Simulation summary

Formula; Symmetry; System; Functional; Remark; Result
Cs4RhO4; I4/m; (100)-oriented surface, 4.3 Å film; HSE06 hybrid DFT; not the ground state; electron affinity 1.17 eV
MnFe3Ni2; P4mm; -; HSE12s; -; "near-Fermi-level density of states (DOS, window half-width ≈ 0.2 eV) 0.220 states/eV per atom; spin polarization near EF -7.69 %; maximum site-projected spin moment 3.896 Bohr magnetons"